Calculated properties

Within DFT-PBEsol, Pd2Ag3 (R-3m, no. 166) (remark: without LO-TO splitting) is found to have a highest zone-center phonon frequency of 202 cm-1.
ordered Mg0.4Cd0.4Zn0.2Te (R3m, no. 160) was studied in DFT-PBEsol, where its hole mass (harmonic mean over directions) equals 0.245 m_e, its shear modulus (Hill average) equals 13.97 GPa, its Young's modulus (Hill average) equals 37.57 GPa, its elastic constant C11 equals 62.36 GPa and its elastic constant C12 equals 30.51 GPa.